DFT results

Li2CrN2 [P-3m1] by DFT (r2SCAN) → calculated band gap 0.0 eV
Rb2PtAs2 [Cmcm] by HSEsol → calculated band gap 1.2 eV
Ag2ReCl6 [R-3] by hybrid DFT (HSE06) → calculated band gap 2.5 eV
Yb2O2Se [P-3m1] by DFT (r2SCAN) → calculated band gap 0.0 eV
OsMg2H4 [Cmcm] by r²SCANh → calculated band gap 2.3 eV
Ba3As2S8 [P-3m1] by G0W0 with spin-orbit coupling → calculated band gap 2.8 eV
CsCd2Se3 [C2] by G0W0 with spin-orbit coupling → calculated band gap 2.6 eV
Cu2MgSiS4 [Pmn21] by r²SCANh → calculated band gap 3.0 eV [experimental value: band gap = 3.2 eV (orthorhombic)]
HgSiF6 [R-3] by r²SCAN+rVV10 → calculated band gap 3.7 eV
RbBi2IF6 [P-3m1] by DD-r²SCANH with spin-orbit coupling → calculated band gap 3.5 eV
AuYSb [P63/mmc] by hybrid DFT (HSE06) → calculated band gap 0.0 eV
NdCsO2 [P63/mmc] by hybrid DFT (HSE06) (remark: 4f levels left out) → calculated band gap 4.2 eV
AlPS4 [P-42c] by hybrid DFT (HSE06) → calculated band gap 4.0 eV
HgPb2F6 [P-62m] by DD-RSH-CAM with spin-orbit coupling → calculated band gap 5.0 eV
LaOSe [Cmce] by an optimally tuned hybrid with spin-orbit coupling → calculated band gap 1.8 eV
Dy2SiPo [R-3m] by DFT (r2SCAN) (remark: 4f levels left out) → calculated band gap 0.0 eV